Q: What does TASK give for a Si dangling bond (backed by three N) near the interface of Si3N4 on the polar faces of Al0.25Ga0.75N (5.1 Å into the amorphous Si3N4 from interface 2, the N face, (000-1), of Al0.25Ga0.75N against Si3N4) (remark: one site in one model; the same calculation in HSE06 missed its lab check)?
A: The effective electron correlation energy, U_eff, of the defect in charge state 0 is 1.57 eV.

Q: What does LAK give for La on Al's site in a stack of amorphous Al2O3 between Mo(110) electrodes with 6.2 more O per nm² (2.4 Å from the outer electrode plane, interface 1, nearest neighbours 5 O, 8.9×10¹³ per cm²) (remark: one site in one model; only its sign was checked against measurements)?
A: The Δφ_bn (positive if EWF rises) is 0.02 eV.

Task: estimate the ωB97X-D3(BJ) result for gaseous SiF3(O2CH)⁺ (doublet, cation of: trifluoro(formato)silane).
Answer: highest F Hirshfeld spin population 0.01 and Hirshfeld spin population on the formato ligand 0.98

Q: What does scalar-relativistic MP2 give for an isolated system of one neutral aluminum atom and one neutral zinc atom (lowest electronic state found, head-on collision, vs. center-of-mass energy) (remark: not checked against measurements)?
A: The closest-approach distance at 1000 eV is 0.4571 Å and the closest-approach distance at 3000 eV is 0.3034 Å.

Task: estimate the LAK ΔSCF on r2SCAN geometries result for an In atom (with a share of the trapped electrons; neighbours O at 2.10, 2.16 and 2.25 Å; nearest metal In at 2.81 Å; 2.71 Å from the defect) at interstitial H (charge -1; as a hydroxyl; nearest metals Zn at 2.4 Å, Zn at 2.5 Å, In at 2.7 Å, In at 2.8 Å and Ga at 3.2 Å) in amorphous InGaZnO4 (cooled at 270 K/ps) (remark: not checked against measurements; a learned potential made the glass; metals trap two of the electrons, and in HSE06 such forms are almost never as stable as charge +1; without the cell's charged background, about 0.2 eV higher per unit of positive charge).
Answer: In 3d binding energy relative to the average for indium in the defect-free film -0.58 eV

Task: estimate the B2GP-PLYP-D3(BJ)//ωB97X-D3(BJ) result for the gas-phase dissociation tBuCOOH → (CH3)3CCO + OH (parent molecule: pivalic acid) (remark: not checked against measurements).
Answer: ΔE_diss(0 K) 4.52 eV

Q: What does r2SCAN+rVV10 give for the reaction O-H* + Hf(OtBu)4 → O-Hf(OtBu)3* + tBuOH (Hf(OtBu)4 = tetrakis(tert-butoxo)hafnium) at a full inhibitor layer of butanethiol (bound by BuSH + OH* → C4H9S* + H2O; 3.3 per nm²), less one molecule per cell, on amorphous HfO2 with 6.7 OH per 100 Å² of surface (1.19 nm² surface unit cell) (remark: an unconfirmed saddle; one patch of a glass that a learned potential made)?
A: The reacting H-O distance at the transition state (shorter of two) is 1.21 Å, the reacting H-O distance at the transition state (longer of two) is 1.23 Å, the reacting Hf-O distance at the transition state (shorter of two) is 2.17 Å and the reacting Hf-O distance at the transition state (longer of two) is 2.17 Å.

Task: estimate the CCSD(T)//ωB97X-D3(BJ) result for gaseous OsOCl (name: chlorooxoosmium) (remark: not checked against measurements; a ground state's spin is unsure).
Answer: AIE 9.39 eV